[HSE06+D3(BJ)] ScAsSeTe2 in R-3m (remark: doubtful: it includes the strain energy of another functional's geometry): energy of formation = -0.80 eV/atom
[GGA-PBEsol] In4Al2NSb5 in Pm: energy of formation = 0.05 eV/atom